## amorphous InGaZnO4 quenched at 3 K/ps, Zn atom (neighbours O at 1.93, 1.95 and 2.03 Å; H at 1.65 Å; nearest metal Zn at 2.54 Å; 1.65 Å from the defect) at an O vacancy holding two H (charge 0; as two H on metals; the missing O was bonded to 1 In, 1 Ga and 1 Zn; nearest metals Zn at 2.1 Å, In at 2.1 Å, Zn at 2.7 Å, Ga at 3.0 Å and Ga at 3.1 Å)
HSE06 ΔSCF on r2SCAN geometries results
remark: not checked against measurements; a learned potential made the glass
core-level Zn 2p binding-energy shift (relative to its element's mean in the defect-free film): 0.07 eV

## a-In-Zn-O (cation ratio In:Zn = 1:1), Zn atom (neighbours O at 1.85, 1.89 and 1.94 Å; nearest metal Zn at 2.93 Å; 2.16 Å from the defect) at an O vacancy (charge +2; the missing O was bonded to 1 In and 3 Zn; nearest metals Zn at 2.0 Å, Zn at 2.2 Å, Zn at 2.5 Å, In at 2.6 Å and Zn at 3.4 Å)
HSE06 ΔSCF on r2SCAN geometries results
remark: not checked against measurements; a learned potential made the glass; without the cell's charged background, about 0.2 eV higher per unit of positive charge
core-level Zn 2p binding-energy shift (relative to its element's mean in the defect-free film): 1.00 eV

## a-In–Ga–Zn–O with cation ratio In:Ga:Zn = 1:1:4, Zn atom (neighbours O at 1.91, 1.91, 1.93 and 2.13 Å; nearest metal Zn at 2.71 Å), pristine structure from quench run 4
r2SCAN ΔSCF results
remark: not checked against measurements; a learned potential made the glass
core-level Zn 2p binding-energy shift (relative to its element's mean in the defect-free film): 0.03 eV

## amorphous HfO2/amorphous InGaZnO4 heterostructure, Zn atom (bonded to 3 O at 1.84 to 2.00 Å; 0.5 Å into the amorphous InGaZnO4 from the interface) in a stack
HSE06 ΔSCF results
remark: atoms' shifts narrowly missed their lab check; one small model of the interface
core-level Zn 2p binding-energy shift (relative to the mean line inside the amorphous InGaZnO4): -0.43 eV

## a-In–Ga–Zn–O with cation ratio In:Ga:Zn = 3:1:2, Zn atom (neighbours O at 1.95, 1.95, 1.98 and 2.10 Å; nearest metal Ga at 2.98 Å), pristine structure from quench run 3
r2SCAN ΔSCF results
remark: not checked against measurements; a learned potential made the glass
core-level Zn 2p binding-energy shift (relative to its element's mean in the defect-free film): -0.08 eV

## a-In–Ga–Zn–O with cation ratio In:Ga:Zn = 4:2:3, Zn atom (neighbours O at 1.94, 2.02, 2.03, 2.15 and 2.31 Å; nearest metal In at 2.94 Å; 2.32 Å from the defect) at interstitial H (charge +1; as a hydroxyl; nearest metals Zn at 2.3 Å, In at 2.4 Å, Ga at 2.5 Å, Zn at 2.7 Å and In at 3.0 Å)
r2SCAN ΔSCF results
remark: not checked against measurements; a learned potential made the glass; includes a lasting rearrangement of the glass; without the cell's charged background, about 0.2 eV higher per unit of positive charge
core-level Zn 2p binding-energy shift (relative to its element's mean in the defect-free film): 0.42 eV

## a-Ga-Zn-O (cation ratio Ga:Zn = 5:1), Zn atom (neighbours O at 1.86, 1.94 and 1.95 Å; nearest metal Ga at 3.13 Å; 2.93 Å from the defect) at interstitial H (charge +1; as a hydroxyl; nearest metals Ga at 2.5 Å, Ga at 2.5 Å, Zn at 2.6 Å, Zn at 2.9 Å and Ga at 3.1 Å)
LAK ΔSCF on r2SCAN geometries results
remark: not checked against measurements; a learned potential made the glass; without the cell's charged background, about 0.2 eV higher per unit of positive charge
core-level Zn 2p binding-energy shift (relative to its element's mean in the defect-free film): 0.99 eV

## a-In-Zn-O (cation ratio In:Zn = 1:5), metal with a share of the trapped electrons at an O vacancy (charge 0)
HSE06 ΔSCF on r2SCAN geometries results
remark: not checked against measurements; a learned potential made the glass; some sites may ionize in a larger cell
core-level Zn 2p binding-energy shift (relative to its element's mean in the defect-free film, highest of 9 sites where that is Zn): 0.73 eV
scatter (1σ) of the core-level Zn 2p binding-energy shift (over 9 sites where that is Zn): 0.43 eV